Simulation summary

GGA-PBEsol gives hexagonal Pd6SiGe2 (P-6) a lattice constant a of 6.606 Å, a lattice constant c of 3.453 Å, a density of 10.33 g/cm³ and a mean distance to the nearest neighbour of 2.479 Å.
GGA-PBEsol predicts that BaPO3 (P21/c) (+3% uniaxial strain along [100]) has a lattice constant a of 6.365 Å, a lattice constant b of 6.735 Å, a lattice constant c of 10.02 Å, a density of 4.065 g/cm³, a mean distance to the nearest neighbour of 1.773 Å and a shortest distance from Ba to its first shell of neighbours of 2.693 Å.
GGA-PBE gives Hf3NbN4 (R-3m) a lattice constant a of 3.196 Å, a lattice constant c of 31.18 Å, a density of 12.36 g/cm³ and a mean distance to the nearest neighbour of 2.246 Å.
GGA-PBEsol predicts that rhombohedral SrZrPt2Bi2 intermetallic (R3m) (under biaxial strain of +0.75% in the (0001) plane) has a lattice constant a of 4.706 Å, a lattice constant c of 23.77 Å, a density of 10.79 g/cm³, a mean distance to the nearest neighbour of 2.775 Å, a shortest distance from Sr to its first shell of neighbours of 3.056 Å and a longest distance from Sr to its first shell of neighbours of 3.408 Å.
r²SCAN gives monoclinic BaPCl (Cc) (under biaxial strain of -3% in the (001) plane) a lattice constant a of 9.166 Å, a lattice constant b of 4.694 Å, a lattice constant c of 9.420 Å, a density of 3.742 g/cm³, a mean distance to the nearest neighbour of 2.552 Å and a shortest distance from Cl to its first shell of neighbours of 2.245 Å.
GGA-PBEsol gives Mg2Zn3O5 (I-4m2) a lattice constant a of 3.237 Å, a lattice constant c of 22.65 Å, a density of 4.545 g/cm³, a mean distance to the nearest neighbour of 1.972 Å, a shortest distance from Zn to its first shell of neighbours of 1.975 Å and a longest distance from Zn to its first shell of neighbours of 1.979 Å.
r²SCAN predicts that orthorhombic niobium molybdenum nitride Nb3MoN4 (Pmm2) (+1.5% uniaxial strain parallel to [010]) has a lattice constant a of 2.931 Å, a lattice constant b of 5.802 Å, a lattice constant c of 5.059 Å, a density of 8.312 g/cm³, a mean distance to the nearest neighbour of 2.218 Å and a shortest distance from N to its first shell of neighbours of 2.210 Å.
GGA-PBEsol gives monoclinic ordered W0.5Mo0.5O3 (P2_1) (under biaxial strain of +1% in the (001) plane) a lattice constant a of 3.940 Å, a lattice constant b of 7.677 Å, a lattice constant c of 7.409 Å, a density of 5.569 g/cm³, a mean distance to the nearest neighbour of 1.792 Å and a shortest distance from O to its first shell of neighbours of 1.732 Å.
r²SCAN gives orthorhombic barium titanium tin oxide Ba3Ti2SnO9 (Cmmm) a lattice constant a of 5.714 Å, a lattice constant b of 17.14 Å, a lattice constant c of 4.053 Å, a density of 6.446 g/cm³ and a mean distance to the nearest neighbour of 2.157 Å.
GGA-PBE gives a 2D form of Cd2AsBr a lattice constant a of 4.499 Å, a mean distance to the nearest neighbour of 2.663 Å, a height between the outermost atoms of 3.923 Å, a shortest distance from Br to its first shell of neighbours of 2.896 Å and a longest distance from Br to its first shell of neighbours of 2.896 Å.
GGA-PBEsol predicts that hexagonal Co3NiCu3Zn intermetallic (P-6m2) has a lattice constant a of 4.974 Å, a lattice constant c of 4.141 Å, a density of 9.198 g/cm³, a mean distance to the nearest neighbour of 2.464 Å, a shortest distance from Cu to its first shell of neighbours of 2.454 Å and a longest distance from Cu to its first shell of neighbours of 2.531 Å.
GGA-PBE gives hexagonal WC (P-6m2) (-1% biaxial strain in the (0001) plane) a lattice constant a of 2.895 Å, a lattice constant c of 2.861 Å, a density of 15.66 g/cm³, a mean distance to the nearest neighbour of 2.200 Å, a shortest distance from W to its first shell of neighbours of 2.200 Å and a longest distance from W to its first shell of neighbours of 2.200 Å. In the lab, unstrained WC (hexagonal, P-6m2) shows a density of 15.8 g/cm³ (X-ray density). In the lab, unstrained WC (α, hexagonal, P-6m2) shows a = 2.906, c = 2.839 Å.